Calculated properties

crystal	case	theory	remark	log10 of the net rate per site in s⁻¹ at 150 °C, ignoring competing reactions	log10 of the net rate per site in s⁻¹ at 250 °C, ignoring competing reactions	log10 of the net rate per site in s⁻¹ at 350 °C, ignoring competing reactions
methylated a-SiO$_{2}$ representing SiOCH, with surface densities of 2.8 nm⁻² for Si-CH$_{3}$ and 1.4 nm⁻² for OH	reaction O-H* + Ru(tmm)(CO)3 → O-Ru(CO)3(tmm·H)* (Ru(tmm)(CO)3 = tricarbonyl(trimethylenemethane)ruthenium) at a full inhibitor layer of (dimethylamino)dimethyl(3,3,3-trifluoropropyl)silane (bound by SiMe2(C2H4CF3)(NMe2) + H* → SiC5H10F3* + C2H7N; 0.7 per nm²), 1.45 nm² slab cell, gas phase at 10 Pa	transition-state theory on HSE06-D3(BJ)//r2SCAN+rVV10	not checked against measurements; an unconfirmed saddle; includes a rearrangement of the surface; one patch of a glass that a learned potential made; the product can fall back, so it assumes a further step that takes 1 s; the slab may have a lower form; with estimated vibrations	-21.8	-20.3	-19.3